Computed values

Crystal; Space group; System; Functional; Remark; γ (relative to bulk and molecular H2) [J m⁻²]
zinc-blende SnGe; -; (110) face, d_slab = 6.6 Å, hydrogen termination; SevenNet-0 (machine-learned potential); -; 0.209
4H-silicon carbide; -; (10-10) face, d_slab = 5.3 Å, hydrogen termination; PBEsol+D3; -; 0.073
diamond-cubic Ge; Fd-3m; (110) surface, 8.0 Å film, hydrogen-capped; DFT (PBEsol); -; 0.372
diamond cubic silicon; -; (111) face, d_slab = 9.4 Å, hydrogen termination; DFT (PBEsol); -; 0.151
SiGe; P3m1; (11-20) face, d_slab = 4.0 Å, hydrogen termination; DFT (PBE); -; 0.213
SnGe3; R3m; (11-20) face, d_slab = 8.3 Å, hydrogen termination; DFT (PBEsol); -; 0.355
Ge3Si; P-4m2; (100) face, d_slab = 13.9 Å, hydrogen termination; r2SCAN meta-GGA; doubtful: it includes the strain energy of another functional's geometry; 0.308
SiSn; P63mc; (11-20) face, d_slab = 6.3 Å, hydrogen termination; r2SCAN meta-GGA; -; 0.303
SnSi2; Imm2; (010) face, d_slab = 6.2 Å, hydrogen termination; DFT (PBE); -; 0.287
Si3Ge2Sn; P3m1; (11-20) face, d_slab = 6.0 Å, hydrogen termination; DFT (PBE); doubtful: it includes the strain energy of another functional's geometry; 0.190
α-tin; -; (111) face, d_slab = 11.3 Å, hydrogen termination; r2SCAN+rVV10; doubtful: it includes the strain energy of another functional's geometry; 0.495
GeSi3; Fmm2; (100) face, d_slab = 11.7 Å, hydrogen termination; DFT (PBE); doubtful: it includes the strain energy of another functional's geometry; 0.208
Ge4Si; C2/m; (100) face, d_slab = 17.1 Å, hydrogen termination; DFT-LDA; -; 0.340
C; R-3; (10-11) surface, 10.2 Å film, hydrogen-capped; r2SCAN meta-GGA; -; -1.680
SnSi2Ge3; Cm; (010) face, d_slab = 8.1 Å, hydrogen termination; DFT (PBE); doubtful: it includes the strain energy of another functional's geometry; 0.245
GeSi4; C2/m; (001) face, d_slab = 8.3 Å, hydrogen termination; DFT (PBE); -; 0.395
GeSi7; Cmm2; (010) surface, 4.7 Å film, hydrogen-capped; DFT-LDA; doubtful: it includes the strain energy of another functional's geometry; 0.234
Sn2Ge3; C2/m; (100) surface, 12.5 Å film, hydrogen-capped; DFT (PBE); -; 0.440
SnSiGe2; Pmn21; (100) face, d_slab = 8.2 Å, hydrogen termination; r2SCAN meta-GGA; -; 0.281
SnGe4Si; P3m1; (11-20) surface, 6.1 Å film, hydrogen-capped; PET-MAD-S 1.6 (machine-learned potential); -; 0.364
Si2GeSn; P3m1; (11-20) face, d_slab = 8.1 Å, hydrogen termination; DFT-LDA; doubtful: it includes the strain energy of another functional's geometry; 0.070
GeSi5; I-4m2; (100) face, d_slab = 5.8 Å, hydrogen termination; DFT (PBEsol); -; 0.202
SnSi3; P3m1; (11-20) surface, 4.0 Å film, hydrogen-capped; MACE-MPA-0 (machine-learned potential); -; 0.044
Sn2GeSi; R3m; (11-20) face, d_slab = 4.2 Å, hydrogen termination; r2SCAN meta-GGA; doubtful: it includes the strain energy of another functional's geometry; 0.191